{"formula": "isolated neutral B–Al atom pair", "case": "lowest electronic state found, positive when Al carries the partial positive charge", "xc": "scalar-relativistic r2SCAN", "dipole moment with the atoms 0.7 Å apart [D]": 1.35, "dipole moment with the atoms 0.8 Å apart [D]": 1.44, "dipole moment with the atoms 0.9 Å apart [D]": 1.53, "dipole moment with the atoms 1 Å apart [D]": 1.63, "dipole moment with the atoms 1.1 Å apart [D]": 1.74, "dipole moment with the atoms 1.2 Å apart [D]": 1.85}